DFT results

According to WC, Ta in #227 (remark: doubtful: it includes the strain energy of another functional's geometry) has an energy relative to the Cccm structure of 11.66 meV/atom.